Simulation summary

1. Cu6NaO8 (No. 225): r²SCAN lead of parallel spins over the best other order 5 meV per magnetic atom
2. MgSiAs2 (No. 33), carriers: holes: HSE06 with spin-orbit coupling where it matters, at 300 K density-of-states mass of the holes in HSE06 0.53 mₑ
3. BiTi2As (No. 194): OFR2 net magnetic moment 0.00 μB/atom
4. Ca3SnTe4 (Pm-3m): HSE calculated least direct gap 0.70 eV, calculated band gap with spin-orbit coupling 0.36 eV